Computed values

AlGaSSe₂ (Cc) was studied in DFT (PBEsol), where its formation energy equals -0.73 eV per atom.

Sn₃Pb₃STe₅ (Cm) (under biaxial strain of -1.6% in the (001) plane) was studied in HSE06 hybrid DFT, where its longest distance from Sn to its first shell of neighbours equals 3.677 Å and its strain normal to the (001) plane equals 0.998 %.

Within r2SCAN meta-GGA, LiCe₂OsO₆ (P2₁/c) (remark: doubtful) is found to have an electron effective mass of 6.46 electron masses.

Within r2SCAN+rVV10, CaH₂Se₂ (P3̄m1) is found to have a bulk modulus of 18 GPa.